DFT results

| Formula | Space group | System | Functional | Remark | Result |
|---|---|---|---|---|---|
| orthorhombic calcium copper oxide CaCu₂O₄ | Pmna | - | GGA-PBEsol | - | G_VRH 37.47 GPa; VRH Young's modulus 98.04 GPa; Poisson's ratio from the Hill-averaged bulk and shear moduli 0.308 |
| cubic Ti₂MoPd intermetallic | Fm3̄m | neutral Pd-on-Ti antisite, 32 atoms per supercell, pure elements as reference | optB86b-vdW | doubtful: it includes the strain energy of another functional's geometry | defect formation enthalpy ΔH_f 1.19 eV |
| Hf5S8Se2 | - | neutral Se-on-S antisite (site 2 of 4) in a sheet, 30-atom cell | r²SCAN | - | z_max − z_min of the atomic positions 3.350 Å; average outward displacement of the defect's nearest neighbors 0.006 Å; maximum host-atom displacement 0.030 Å |
| tetragonal Ti₃Cu₂ intermetallic | I4/mmm | (110)-oriented surface, 8.7 Å slab | r²SCAN | - | electron work function 4.26 eV |